{"compound": "aqueous cleavage of the Si-N bond of SiCl(OH)2-NHSiH3 (a cluster model of nitride with leftover Cl) by OH⁻", "system": "associative pathway, 3 additional explicit waters, etchant concentration 1 mol/L", "method": "ωB97M-V/C-PCM//B3LYP-D4", "remark": "this method missed its lab check; a lower path may exist; ωB97M-V's Si-N barriers are far below those from measured etch rates", "Δ‡G at 25 °C (greatest increase from the reactants or any preceding local minimum) [kJ mol⁻¹]": 77.5, "base-10 logarithm of the per-bond Eyring rate in s⁻¹ at 25 °C and an etchant concentration of 1 mol L⁻¹": -0.8}
{"compound": "TlMgLi2", "space_group": "Fm-3m", "system": "relaxed using the r2SCAN functional", "method": "r2SCAN + Boltzmann transport with a constant mean free path", "remark": "this method missed its lab check", "ordinary R_H at 295 K (low-field limit, negative if electron-like) [×10⁻¹⁰ m³/C]": 0.876}
{"compound": "reaction Al(CH2CHCH2)(N(CH3)2)2* → Al(N(CH3)2)2* + CH2CHCH2* on Al/Ir-terminated IrAl(110)", "method": "optB88-vdW//rev-vdW-DF2", "remark": "this method puts whole depositions too far uphill", "reaction energy for separately adsorbed reactants and products [eV]": -0.51}
{"compound": "amorphous Al2O3 capped with amorphous HfO2", "system": "O atom (bonded to 4 Hf at 2.06 to 2.37 Å; 4.2 Å into the amorphous HfO2 from the interface) in a stack", "method": "PBEsol ΔSCF on HSE06 geometries", "remark": "atoms' shifts narrowly missed their lab check; one small model of the interface", "O 1s binding energy shift relative to the average inside the amorphous HfO2 [eV]": 0.42, "initial-state shift ΔE_B of the O 1s level relative to its mean in the interior of the amorphous HfO2 [eV]": 0.37, "ΔBE(O 1s) from final-state screening (vs. a-HfO2 interior average) [eV]": 0.05}